Formula & Space group & Case & Method & Remark & Result \\
\hline
rutile TiO2 & P42/mnm & interstitial H, net spin 0 μB at charge +1 and 1 μB at charge 0 & HSE06 & depends on the cell's size; such energies were too low in their lab check & vertical defect-to-conduction-band transition energy, initial charge 0 1.24 eV \\
cubic Sc2O3 & Ia-3 & Zr on Sc's site, on the Sc site with 6 O neighbours at a mean 2.12 Å, net spin 1 μB at charge 0 and 0 μB at charge -1 & HSE06 & one charge is never the lowest (negative U); such energies were too low in their lab check & vertical defect-to-conduction-band transition energy, initial charge -1 1.57 eV; vertical emission energy for radiative hole capture at charge state -1 4.14 eV \\